r²SCAN ΔSCF on r²SCAN+rVV10 geometries gives a surface Hf atom (bonded to 6 O, and to O of the adsorbate; 2.0 Å below the adsorbate-free surface's top heavy atom) beside adsorbed atomic O on hydroxyl-terminated monoclinic HfO2 (-111) (terminal OH: 2.3 nm⁻², bridging OH: 2.3 nm⁻², H2O: 2.3 nm⁻²) (areal coverage of 0.76 per square nanometer) (remark: its lab check passed, but had no case like this; less sure for a transition metal in a compound) a Hf 4f7/2 chemical shift referenced to the substrate's own Hf 4f7/2 line of 0.06 eV, an initial-state term of ΔEB(Hf 4f7/2) relative to the substrate line of -0.12 eV and a final-state relaxation term in BE(Hf 4f7/2) − BE(substrate Hf 4f7/2) of 0.18 eV.